We ran optB88-vdW//rev-vdW-DF2 on SiI3(ads) → SiI2(ads) + I(ads) on CoSi2(110) with mixed Co/Si termination (remark: not checked against measurements; an adsorbate has partly split) and found that its reaction energy (each species adsorbed separately) is -0.27 eV.

We ran optB88-vdW//rev-vdW-DF2 on the reaction Mo(HN(CH3)2)(N(CH3)2)3N* → Mo(N(CH3)2)3N* + HN(CH3)2* on Mo/N-terminated β-Mo2N(001) (remark: this method puts whole depositions too far uphill) and found that its reaction energy (each species adsorbed separately) is -1.62 eV.

When the surface reaction C2H4(a) → CH2CH(a) + H(a) on the Si termination of HfSi(210) (unit cell axes b < c < a) is calculated with rev-vdW-DF2 (remark: not checked against measurements), the reaction energy (each species adsorbed separately) is -0.14 eV.

When the reaction Zr(CH3CH(CH2)CH3)Cp2Cl* + H* → ZrCp2Cl* + CH3CH(CH3)CH3* on Al-terminated D023-ZrAl3(110) is calculated with r2SCAN+rVV10//rev-vdW-DF2 (remark: this method puts whole depositions too far uphill), the reaction energy (each species adsorbed separately) is -0.87 eV.

When the reaction Si-Si + NH3 → Si-NH2 + H-Si of one molecule with one Si-Si bond in silicon-rich hydrogenated amorphous silicon nitride (SiN:H) with 13% H (modelled as Si52N56H16) (at one 2.34 Å bond picked as typical, with the attacked Si bonded to 3 N and 1 Si, and the leaving Si to 2 N and 2 Si at angles of 98°, 118° and 121° to the bond) is calculated with r2SCAN+rVV10 (remark: this method missed its lab check on reaction energies; the glass is a bond-switching model; other bonds change too), the reaction energy (from the free gas and the empty glass, negative if favourable) is 1.07 eV.

When the reaction Si-H + HCl → Si-Cl + H2 of one molecule with one Si-H bond in amorphous hydrogenated silicon with 10 at.% hydrogen content (simulated as H12Si108) (at one 1.49 Å bond picked for a low transition state, with the attacked Si bonded to H at 1.49, Si at 2.40, Si at 2.44 and Si at 2.47 Å, and the leaving H to 1 Si) is calculated with PBE0-D3(BJ) on r2SCAN+rVV10 geometries (remark: the same calculation in r2SCAN+rVV10 missed its lab check on reaction energies; a learned potential made the glass; some cells of the glass have a lower form), the reaction energy (from the free gas and the empty glass, with the by-product removed to the gas, negative if favourable) is -0.61 eV.

When the etch step (*Si)3SiI + I2(g) → (*Si)2SiI2 + *SiI (I2 breaking the Si-Si back bond) on Si(111):H (1 H per top Si) (1.15 nm² cell) is calculated with r2SCAN+rVV10 (remark: not checked against measurements; a ligand bridges two atoms, which the equation doesn't show; other bonds change too), the reaction energy (from the separated reactants to the product) is 2.11 eV.

When the reaction Ti(HN(CH3)2)CpN* → TiCpN* + HN(CH3)2* on N/Ti-terminated TiN(100) is calculated with RPBE//rev-vdW-DF2 (remark: this method puts whole depositions too far uphill), the reaction energy (each species adsorbed separately) is -0.09 eV.

We ran optB88-vdW//rev-vdW-DF2 on breakdown of CHCHCCHCCH already adsorbed on iridium (100) into CHCCHCCH* and CH* (remark: not checked against measurements) and found that its reaction energy (each species adsorbed separately) is -0.06 eV.

We ran optB88-vdW//rev-vdW-DF2 on the reaction acac* → CH3CCHC(CH3)O* + O* on Al-terminated Ni2Al3(10-11) (acac: acetylacetonate) (remark: not checked against measurements) and found that its reaction energy (each species adsorbed separately) is -1.25 eV.

We ran rev-vdW-DF2 on the surface reaction SiHBr3_ads → SiHBr2_ads + Br_ads on single-crystal W(110) (remark: not checked against measurements) and found that its reaction energy (each species adsorbed separately) is -2.98 eV.

We ran optB88-vdW//rev-vdW-DF2 on AlH(CH3)2Cl(ads) → Al(CH3)2Cl(ads) + H(ads) on Al/Cu-terminated η2-CuAl(001) in the b < c < a axis setting (remark: this method puts whole depositions too far uphill) and found that its reaction energy (each species adsorbed separately) is 0.10 eV.

When the reaction CoCp2* + O* → Co(Cp)* + cyclo[CH(O)CHCHCHCH]* on Co(0001) is calculated with r2SCAN+rVV10//rev-vdW-DF2 (remark: this method puts whole depositions too far uphill), the reaction energy (each species adsorbed separately) is -0.95 eV.

When the conversion of adsorbed RuCl4 and adsorbed AlCl3 into adsorbed AlCl4 and adsorbed RuCl3 on Al/Ru-terminated RuAl(110) is calculated with rev-vdW-DF2 (remark: this method puts whole depositions too far uphill), the reaction energy (each species adsorbed separately) is 0.87 eV.

When the cleavage of CH3CH2CH3* into CH3CHCH3* and H* on the Al/Cu-terminated (101) surface of θ-phase CuAl2 is calculated with optB88-vdW//rev-vdW-DF2 (remark: not checked against measurements), the reaction energy (each species adsorbed separately) is 0.23 eV.

We ran optB88-vdW//rev-vdW-DF2 on the surface reaction BH2_ads → BH_ads + H_ads on single-crystal Rh(100) (remark: not checked against measurements) and found that its reaction energy (each species adsorbed separately) is -0.26 eV.

When SiF4* → SiF3* + F* on the Si-terminated Mo5Si3(110) surface is calculated with optB88-vdW//rev-vdW-DF2 (remark: not checked against measurements), the reaction energy (each species adsorbed separately) is -0.44 eV.

We ran r2SCAN+rVV10//rev-vdW-DF2 on the reaction Ru(Me-amd)2(CO)2* + H* → Ru(Me-amd)(CO)2* + HMe-amd* on Ru(0001) (HMe-amd: N,N'-dimethylacetamidine, Me-amd: N,N'-dimethylacetamidinate) (remark: this method puts whole depositions too far uphill; a ligand is bound by another atom than usual) and found that its reaction energy (each species adsorbed separately) is -0.21 eV.

When the etch step (*Si)SiF3 + *Ge-F → *Si-*Ge + SiF4(g), where the two that stay were already bonded before the step (SiF4 leaving, with a neighbour's F; once the site has reacted with 2 F2) on Si0.5Ge0.5(100)-(2×1), with one F on each dimer atom (at the Si that starts bonded to F at 1.56, F at 1.58, F at 1.60 and Si at 2.33 Å, whose 2.33 Å bond breaks, 1.22 nm² cell) is calculated with HSE06-D3(BJ)//r2SCAN+rVV10 (remark: r2SCAN+rVV10 missed its lab check on desorption; may include the relief of strain in an etched pit; one random arrangement of the alloy), the reaction energy (to the separated products) is -0.09 eV.

We ran HSE06-D3(BJ)//r2SCAN+rVV10 on the etch step *TiCl + HCl(g) → *TiCl-Cl + H (on 1 O) (HCl splitting its H-Cl bond; once the site has reacted with 1 HCl) on bare rutile TiO2(110) (1.15 nm² cell) (remark: not checked against measurements; other bonds change too; sensitive to the slab's thickness) and found that its reaction energy (from the separated reactants to the product) is -1.34 eV.

When the reaction Hf(N(CH3)2)CpN* → Hf(N(CH3)2)(Cp)* + N* on Hf/N-terminated HfN(100) is calculated with RPBE//rev-vdW-DF2 (remark: this method puts whole depositions too far uphill), the reaction energy (each species adsorbed separately) is 2.24 eV.

When the reaction SiH2SiH2* → 2 SiH2* on Ni-terminated δ-Ni2Si(100) (axes b < a < c) precovered with 2.9 PF3 per nm² (1.05 nm² cell) is calculated with r2SCAN+rVV10//rev-vdW-DF2 (remark: not checked against measurements; the layer rearranges into a higher form than its reference, and a lower one may exist), the reaction energy (each species adsorbed separately) is 0.09 eV.

When the etch step *TaF3 + *F → TaF4(g) (the Ta is an adatom, and takes F from the terrace) on Ta(110) with 3.3 F per nm² on its terrace (1.23 nm² cell) is calculated with RPBE//r2SCAN+rVV10 (remark: not checked against measurements; the initial surface has a lower form), the reaction energy (to the adsorbed products, before desorption) is -0.41 eV and the reaction energy (to the adsorbed product in its lowest form found) is -0.45 eV.

We ran RPBE//r2SCAN+rVV10 on the etch step F(g) → F (on its neighbour Ge), with none of the surface's bonds parted (the first reaction of F• near the Ge-Ge back bond of (*Ge)2GeBr2; once the site has reacted with 1 Br2) on Br-terminated Ge(100)-(2×1), one Br per dimer atom (1.28 nm² cell) (remark: not checked against measurements; includes the strain of a crowded layer; its electronic state is in doubt; one ligand starts as a bridge to another atom) and found that its reaction energy (from the separated reactants to the product) is -2.62 eV.

When Si2H6* → 2 SiH3* on Si-precovered Mo(321) (5.4 Si/nm²) (1.11 nm² cell) is calculated with rev-vdW-DF2 (remark: not checked against measurements; an adsorbate has partly split; it may split as it lands; an adsorbed state may be short-lived), the reaction energy (each species adsorbed separately) is -0.92 eV.

When dissociation of adsorbed Pt(PF3) into Pt* and PF3* on Pt(111) is calculated with optB88-vdW//rev-vdW-DF2 (remark: this method puts whole depositions too far uphill), the reaction energy (each species adsorbed separately) is 0.28 eV.

When the reaction Si-O + H2 → Si-H + H-O of one molecule with one Si-O bond in amorphous SiO_x network with stoichiometry x = 1.75 (represented by Si40O70) (lowest found in a search over such bonds) is calculated with r2SCAN+rVV10 (remark: this method missed its lab check on reaction energies; the glass is a bond-switching model), the reaction energy (from the free gas and the empty glass, negative if favourable) is 0.39 eV.

When the reaction SiH2* → SiH* + H* (further dissociation; following SiH4 → SiH3* + H* and then SiH3* → SiH2* + H*; the grafted Si is bonded to three Cu of the surface) on uncovered Cu(111) surface (0.88 nm² cell) is calculated with rev-vdW-DF2//r2SCAN+rVV10 (remark: not checked against measurements), the reaction energy is 0.00 eV and the reaction energy (to the product, at the best site found) is -0.08 eV.

When Al(CH3)2Cl* → Al(CH3)2* + Cl* on Al-terminated Al3Ta(110) with 17.2 Al/nm² preadsorbed (1.4 nm² cell) is calculated with RPBE//rev-vdW-DF2 (remark: this method puts whole depositions too far uphill), the reaction energy (each species adsorbed separately) is 0.06 eV.

We ran PBE0-D3(BJ) on r2SCAN+rVV10 geometries on the reaction Si-O + H2S → Si-SH + H-O of one molecule with one Si-O bond in organosilicate glass (SiCOH) with one methyl group to three Si (modelled as Si30C10O55H30) (at one 1.63 Å bond picked for a low transition state, with the attacked Si bonded to 4 O, and the leaving O to 2 Si at an angle of 126° to the bond) (remark: the same calculation in r2SCAN+rVV10 missed its lab check on reaction energies; the glass is a bond-switching model) and found that its reaction energy (from the free gas and the empty glass, negative if favourable) is 0.46 eV.

We ran rev-vdW-DF2 on the reaction Si2Cl6* → 2 SiCl3* on Si/Ti-terminated C54-TiSi2(131) (axes a < b < c) (remark: not checked against measurements) and found that its reaction energy (each species adsorbed separately) is -3.04 eV.

We ran r2SCAN+rVV10 on the etch step *TiCl2 + *Cl → TiCl3(g) (the Ti is an adatom, and takes Cl from the terrace) on Ti(0001) with 3.4 Cl/nm² on the terrace (1.19 nm² cell) (remark: not checked against measurements; r2SCAN+rVV10's magnetism here may be an artefact; the open-shell product is less sure) and found that its reaction energy (to the separated products) is 4.98 eV, its desorption energy of the gaseous product is 4.59 eV and its desorption energy of the gaseous product (from its lowest adsorbed form found) is 4.68 eV.